First-principles data

ZnOsCs2C6N6 (Fm-3m, no. 225) by HSE06 hybrid DFT -> photon energy at which the absorption coefficient reaches 10 μm⁻¹ 5.728 eV, reflectivity at 589 nm 7.846 %, refractive index at 589 nm 1.778, extinction coefficient k at 589 nm 0.000, refractive index at 193 nm 1.637, extinction coefficient k at 193 nm 0.722
Sn2MgS2Se (I4/mmm, no. 139), keeping the MgPb2S2Se lattice by HSE06 hybrid DFT -> photon energy at which the absorption coefficient reaches 10 μm⁻¹ 1.673 eV, reflectivity at 589 nm 31.92 %, refractive index at 589 nm 3.538, extinction coefficient k at 589 nm 0.438, refractive index at 193 nm 1.575, extinction coefficient k at 193 nm 1.628
Sn2CaS3 (I4/mmm, no. 139) by r2SCAN meta-GGA (remark: doubtful: the k-mesh, or the interpolation on it, may be too coarse) -> photon energy at which the absorption coefficient reaches 10 μm⁻¹ 0.788 eV
Cu2BiYO4 (P-6m2, no. 187), superlattice period 2 + 2 by DFT (PBEsol) -> photon energy at which the absorption coefficient reaches 10 μm⁻¹ 2.313 eV, reflectivity at 589 nm 25.25 %, refractive index at 589 nm 2.984, extinction coefficient k at 589 nm 0.309, refractive index at 193 nm 1.536, extinction coefficient k at 193 nm 1.262
ScNaRb2Cl6 (Fm-3m, no. 225) by TASK -> photon energy at which the absorption coefficient reaches 10 μm⁻¹ 5.418 eV, reflectivity at 589 nm 5.423 %, refractive index at 589 nm 1.607, extinction coefficient k at 589 nm 0.000, refractive index at 193 nm 1.501, extinction coefficient k at 193 nm 0.027
TlSb2O4Br (P4/mmm, no. 123) by r2SCAN+D4 -> photon energy at which the absorption coefficient reaches 10 μm⁻¹ 2.433 eV, reflectivity at 589 nm 24.11 %, refractive index at 589 nm 2.928, extinction coefficient k at 589 nm 0.046, refractive index at 193 nm 2.025, extinction coefficient k at 193 nm 2.098
MgBa2Se3 (Immm, no. 71) by LAK -> photon energy at which the absorption coefficient reaches 10 μm⁻¹ 3.221 eV, reflectivity at 589 nm 17.62 %, refractive index at 589 nm 2.447, extinction coefficient k at 589 nm 0.000, refractive index at 193 nm 2.199, extinction coefficient k at 193 nm 1.840
Sr2LiNSe (P4/mmm, no. 123) by r2SCAN meta-GGA -> photon energy at which the absorption coefficient reaches 10 μm⁻¹ 2.541 eV, reflectivity at 589 nm 21.46 %, refractive index at 589 nm 2.715, extinction coefficient k at 589 nm 0.166, refractive index at 193 nm 2.056, extinction coefficient k at 193 nm 1.370
K2RbOCl (P4/mbm, no. 127) by r2SCAN meta-GGA -> photon energy at which the absorption coefficient reaches 10 μm⁻¹ 4.216 eV, reflectivity at 589 nm 6.847 %, refractive index at 589 nm 1.703, extinction coefficient k at 589 nm 0.083, refractive index at 193 nm 1.651, extinction coefficient k at 193 nm 0.368
GaSb2O4Br (P4/mmm, no. 123) by TASK -> photon energy at which the absorption coefficient reaches 10 μm⁻¹ 4.056 eV, reflectivity at 589 nm 16.02 %, refractive index at 589 nm 2.335, extinction coefficient k at 589 nm 0.000, refractive index at 193 nm 3.044, extinction coefficient k at 193 nm 2.100
SrLiAs (P63/mmc, no. 194) by HSE06 hybrid DFT -> photon energy at which the absorption coefficient reaches 10 μm⁻¹ 2.905 eV, reflectivity at 589 nm 27.78 %, refractive index at 589 nm 3.226, extinction coefficient k at 589 nm 0.096, refractive index at 193 nm 1.742, extinction coefficient k at 193 nm 1.672
BaHfIrAl (F-43m) by B3PW91 -> photon energy at which the absorption coefficient reaches 10 μm⁻¹ 1.542 eV, reflectivity at 589 nm 61.07 %, refractive index at 589 nm 6.083, extinction coefficient k at 589 nm 3.512, refractive index at 193 nm 1.578, extinction coefficient k at 193 nm 2.093
Al2CuNaO4 (R-3m, no. 166), superlattice period 1 + 1 by HSE06 hybrid DFT -> photon energy at which the absorption coefficient reaches 10 μm⁻¹ 4.948 eV, reflectivity at 589 nm 7.935 %, refractive index at 589 nm 1.784, extinction coefficient k at 589 nm 0.000, refractive index at 193 nm 1.999, extinction coefficient k at 193 nm 0.352
CdMg5O6 (P-6m2, no. 187), keeping the Mg5ZnO6 lattice by TASK -> photon energy at which the absorption coefficient reaches 10 μm⁻¹ 6.872 eV, reflectivity at 589 nm 5.587 %, refractive index at 589 nm 1.619, extinction coefficient k at 589 nm 0.000, refractive index at 193 nm 1.711, extinction coefficient k at 193 nm 0.130
KNaCs2Se2 (P4mm) by r2SCAN meta-GGA -> photon energy at which the absorption coefficient reaches 10 μm⁻¹ 3.002 eV, reflectivity at 589 nm 15.00 %, refractive index at 589 nm 2.264, extinction coefficient k at 589 nm 0.015, refractive index at 193 nm 1.231, extinction coefficient k at 193 nm 1.075
InRbF2Cl2 (P4/mmm, no. 123), keeping the CsInF2Cl2 lattice by r2SCAN meta-GGA -> photon energy at which the absorption coefficient reaches 10 μm⁻¹ 5.511 eV, reflectivity at 589 nm 5.465 %, refractive index at 589 nm 1.610, extinction coefficient k at 589 nm 0.000, refractive index at 193 nm 1.755, extinction coefficient k at 193 nm 0.337
ZnHgMg4O6 (P-3m1, no. 164) by B1WC -> photon energy at which the absorption coefficient reaches 10 μm⁻¹ 3.096 eV, reflectivity at 589 nm 12.07 %, refractive index at 589 nm 2.065, extinction coefficient k at 589 nm 0.000, refractive index at 193 nm 1.998, extinction coefficient k at 193 nm 0.498
SrLiP (P63/mmc, no. 194) by DD-RSH-CAM -> photon energy at which the absorption coefficient reaches 10 μm⁻¹ 2.943 eV, reflectivity at 589 nm 24.97 %, refractive index at 589 nm 2.998, extinction coefficient k at 589 nm 0.002, refractive index at 193 nm 1.837, extinction coefficient k at 193 nm 1.587
Mg2LiNS (P4/mmm, no. 123) by rMGGAC -> photon energy at which the absorption coefficient reaches 10 μm⁻¹ 4.104 eV, reflectivity at 589 nm 15.82 %, refractive index at 589 nm 2.321, extinction coefficient k at 589 nm 0.000, refractive index at 193 nm 2.819, extinction coefficient k at 193 nm 1.523
NbAlMg2O6 (Fm-3m, no. 225) by DD-RSH-CAM -> photon energy at which the absorption coefficient reaches 10 μm⁻¹ 5.521 eV, reflectivity at 589 nm 11.15 %, refractive index at 589 nm 2.003, extinction coefficient k at 589 nm 0.000, refractive index at 193 nm 3.178, extinction coefficient k at 193 nm 1.128
Lu2Sr3O5Te (P4/mmm, no. 123), keeping the Sr3Sc2O5Te lattice by DFT (PBEsol) -> photon energy at which the absorption coefficient reaches 10 μm⁻¹ 3.438 eV, reflectivity at 589 nm 18.38 %, refractive index at 589 nm 2.501, extinction coefficient k at 589 nm 0.000, refractive index at 193 nm 1.962, extinction coefficient k at 193 nm 1.419
PbSrLi2Sb2 (P-3m1, no. 164) by TASK -> photon energy at which the absorption coefficient reaches 10 μm⁻¹ 1.625 eV, reflectivity at 589 nm 49.43 %, refractive index at 589 nm 5.094, extinction coefficient k at 589 nm 1.777, refractive index at 193 nm 1.298, extinction coefficient k at 193 nm 1.502
YKS2 (P-3m1, no. 164), keeping the KBiS2 lattice by revPBE0 -> photon energy at which the absorption coefficient reaches 10 μm⁻¹ 5.110 eV, reflectivity at 589 nm 12.08 %, refractive index at 589 nm 2.066, extinction coefficient k at 589 nm 0.000, refractive index at 193 nm 2.274, extinction coefficient k at 193 nm 0.725
VBiO4 (C2, no. 5) by DFT (PBEsol) -> photon energy at which the absorption coefficient reaches 10 μm⁻¹ 3.312 eV, reflectivity at 589 nm 19.82 %, refractive index at 589 nm 2.605, extinction coefficient k at 589 nm 0.000, refractive index at 193 nm 2.201, extinction coefficient k at 193 nm 1.992 [observed: VBiO4 (phase not stated): refractive index = 2.45 (at 670 nm, mean index)]
KPS2 (P-3m1, no. 164) by M11-L -> photon energy at which the absorption coefficient reaches 10 μm⁻¹ 1.784 eV, reflectivity at 589 nm 40.97 %, refractive index at 589 nm 4.468, extinction coefficient k at 589 nm 0.616, refractive index at 193 nm 0.791, extinction coefficient k at 193 nm 1.467
BiGaTe2 (R-3m, no. 166) by HSE06 hybrid DFT -> photon energy at which the absorption coefficient reaches 10 μm⁻¹ 0.794 eV, reflectivity at 589 nm 66.97 %, refractive index at 589 nm 3.680, extinction coefficient k at 589 nm 4.760, refractive index at 193 nm 1.400, extinction coefficient k at 193 nm 1.357
HgMg5O6 (P-6m2, no. 187) by TASK -> photon energy at which the absorption coefficient reaches 10 μm⁻¹ 6.177 eV, reflectivity at 589 nm 6.181 %, refractive index at 589 nm 1.648, extinction coefficient k at 589 nm 0.118, refractive index at 193 nm 1.794, extinction coefficient k at 193 nm 0.179
CsIO3 (Pmn21, no. 31) by r2SCAN meta-GGA -> photon energy at which the absorption coefficient reaches 10 μm⁻¹ 4.053 eV, reflectivity at 589 nm 10.65 %, refractive index at 589 nm 1.969, extinction coefficient k at 589 nm 0.000, refractive index at 193 nm 1.802, extinction coefficient k at 193 nm 0.673
HgNa2Te2 (I4/mmm, no. 139) by HSE06 hybrid DFT -> photon energy at which the absorption coefficient reaches 10 μm⁻¹ 3.407 eV, reflectivity at 589 nm 17.43 %, refractive index at 589 nm 2.433, extinction coefficient k at 589 nm 0.016, refractive index at 193 nm 1.586, extinction coefficient k at 193 nm 1.636
Na2K2SSe (P4mm, no. 99) by r2SCAN meta-GGA -> photon energy at which the absorption coefficient reaches 10 μm⁻¹ 3.991 eV, reflectivity at 589 nm 11.24 %, refractive index at 589 nm 2.009, extinction coefficient k at 589 nm 0.000, refractive index at 193 nm 1.719, extinction coefficient k at 193 nm 1.397
InNaRb2Cl6 (Fm-3m, no. 225) by DFT-LDA -> photon energy at which the absorption coefficient reaches 10 μm⁻¹ 4.614 eV, reflectivity at 589 nm 9.274 %, refractive index at 589 nm 1.876, extinction coefficient k at 589 nm 0.000, refractive index at 193 nm 2.655, extinction coefficient k at 193 nm 0.293
NaNbO3 (P4mm) by DFT (PBEsol) -> photon energy at which the absorption coefficient reaches 10 μm⁻¹ 3.404 eV, reflectivity at 589 nm 19.75 %, refractive index at 589 nm 2.600, extinction coefficient k at 589 nm 0.000, refractive index at 193 nm 1.098, extinction coefficient k at 193 nm 0.935